{"formula": "monoclinic HfO2", "sg": "P21/c", "case": "complex of the oxygen vacancy and lanthanum replacing hafnium, O site (3 × Hf, 2.04–2.14 Å), q = -1", "xc": "r2SCAN", "remark": "the vacancy's electrons may be shared out unevenly", "Bader charge of one O atom 2.3 Å from the defect center [e]": -1.29, "Bader charge of one O atom 2.5 Å from the defect center [e]": -1.29, "Bader charge of one O atom 2.6 Å from the defect center [e]": -1.34, "Bader charge of one Hf atom 2.6 Å from the defect center [e]": 2.19, "mean Bader charge per atom for 2 O atoms lying 2.7 Å from the defect center [e]": -1.33, "Bader charge of one Hf atom 2.8 Å from the defect center [e]": 2.05}
{"formula": "α-cristobalite SiO2(101) with 4.9 single silanols per nm²", "case": "surface O atom (bonded to H and Si, and to Ga of the adsorbate; 0.1 Å above the adsorbate-free surface's top heavy atom) beside intact adsorbed GaMe2(OiPr), coverage 0.61 per nm²", "xc": "r2SCAN on r2SCAN+rVV10 geometries", "ground-state q_Bader(O) [e]": -1.55, "Bader charge on core-ionised O, counting the hole's positive charge [e]": -1.02}
{"formula": "ZrO2", "sg": "P42/nmc", "case": "tetragonal structure", "xc": "r2SCAN", "q_Bader(O), 4-fold Zr-coordinated site [e]": -1.34, "q_Bader(Zr), 8-fold O-coordinated site [e]": 2.69}
{"formula": "a-Al2O3 (7.2 OH/nm²)", "case": "surface O atom (bonded to 3 Al; accepting an H bond from O; 2.9 Å below the adsorbate-free surface's top heavy atom) beside the adsorbed product of the step O-H* + Si2Cl6 → O-Si(SiCl3)Cl2* + HCl (SiCl3 = trichlorosilyl), coverage 0.90 × 10¹⁴ cm⁻²", "xc": "r2SCAN on r2SCAN+rVV10 geometries", "remark": "one small patch, and a learned potential made the glass; the surface is metastable, as it has a lower form; the product may have lower forms", "ground-state q_Bader(O) [e]": -1.63, "Bader charge on core-ionised O, counting the hole's positive charge [e]": -0.93}